| Crystal | System | Theory | Remark | Result |
|---|---|---|---|---|
| hydroxylated α-Al2O3(0001), with 15.3 bridging OH per nm² | band of the antisymmetric Mo-F stretch of F bonded to Mo (mixed with the skeletal bend at Al bonded to six O; one mode per cell) at the reacting site after the step O-H* + O-MoF5* → (O)2MoF4* + HF (earlier: MoF6 binds at O-H and loses F as HF), 1.4 nm² cell | r²SCAN+rVV10 | such values missed their lab check in r2SCAN+rVV10; the product may have lower forms; less sure, as it couples to atoms that were held | harmonic frequency 452 cm-1; harmonic frequency with H replaced by D 447 cm-1 |
| Σ5 (210)[001] symmetric tilt grain boundary in rutile TiO2 | - | r²SCAN | not checked against measurements; may depend on the cell's size; a lower structure may exist | ideal fracture energy referenced to plain, relaxed crystal surfaces 1.19 J/m2 |
| non-crystalline In-Ga oxide of metal composition In:Ga = 1:2 | In atom (bonded to 6 O at 2.05 to 2.24 Å), quenched, defect-free, sample ID 2 | HSE06 on r²SCAN geometries | such values missed their lab check, which had only other elements; a learned potential made the glass; the sign means little, as η is near 1 | ¹¹⁵In nuclear quadrupole coupling constant (C_Q) -189 MHz |
| CH₂CNH adsorbate on the Ni/Si-terminated NiSi(111) facet | - | rev-vdW-DF2 | - | ZPE change on adsorption 0.12 eV; adsorbate net charge from Bader charge analysis -1.59 e; ΔWF on adsorption, 1.16 nm² per adsorbate -0.52 eV; harmonic ν_max of the adsorbate 3334 cm-1 |